HSE06+D3(BJ) gives AsSb (P6_3mc) (remark: doubtful: it includes the strain energy of another functional's geometry) a formation energy from the elements of 0.3 eV atom⁻¹.
PET-OMat-S (machine-learned potential) predicts that Cu8Al (C2/m) has a formation energy from the elements of -0.1 eV atom⁻¹.
HSE predicts that Sb4SeS2 (R-3m) (remark: doubtful: it includes the strain energy of another functional's geometry) has a formation energy from the elements of -0.1 eV atom⁻¹.
r²SCAN predicts that Sr2ZrRuO6 (I4/m) has a formation energy from the elements of -2.8 eV atom⁻¹.
r2SCAN+D3(BJ) predicts that Ti2PdS6 (P-1) has a formation energy from the elements of -1.1 eV atom⁻¹.
GGA-PBEsol predicts that Ga5Al2N7 (Imm2) (Imm2 order with 43% unlike pairs) has a formation energy from the elements of -0.9 eV atom⁻¹.
RPA@PBEsol predicts that Hf2FeIn (P4/mmm) (remark: doubtful: it includes the strain energy of another functional's geometry) has a formation energy from the elements of -0.2 eV atom⁻¹.
r²SCAN predicts that RbKNb2O6 (Amm2) has a formation energy from the elements of -2.8 eV atom⁻¹.